DFT results

rev-vdW-DF2//r2SCAN+rVV10 predicts that trimethylaluminum (TMA) on H-terminated Si(110) (one H per top-layer Si atom) (molecular adsorption, coverage 0.80 nm⁻²) (remark: not checked against measurements) has an adsorption energy with respect to half a free trimethylaluminium dimer of 0.00 eV.
r2SCAN+rVV10 predicts that AlCl3-adsorbed hydroxylated bixbyite Y2O3 (111) surface, 3.1 bridging OH groups/nm² (molecular adsorption, coverage 0.52 nm⁻²) (remark: not checked against measurements) has an adsorption energy E_ads, with ½ E(Al2Cl6) as the adsorbate reference of -3.40 eV.
BEEF-vdW on rescaled rev-vdW-DF2 geometries gives atomic O on the Si-terminated MnP-type RhSi(011) surface (axes b < a < c, 1.3 O atoms/nm², most stable site) (remark: the same calculation in rev-vdW-DF2 missed its lab check on pure metals) an adsorption energy Ead of oxygen with μ_O = E(H2O) − E(H2) (gas-phase molecules, Ead < 0 exothermic) of 0.15 eV.
rev-vdW-DF2//r2SCAN+rVV10 gives AlCl3 adsorbed on hydroxylated bixbyite In2O3(111), with 3.4 bridging OH per nm² (coverage 0.56 per nm², intact) (remark: not checked against measurements; at best metastable, as a reacted form is lower in r2SCAN+rVV10) an adsorption energy E_ads, with ½ E(Al2Cl6) as the adsorbate reference of -2.19 eV.